In5PAsSb3 in Imm2, #44 / PET-OMAD-S (machine-learned potential) / V/N 31.3 Å³ per atom
CoMgSb in F-43m, #216 / MS1 / V/N 17.9 Å³ per atom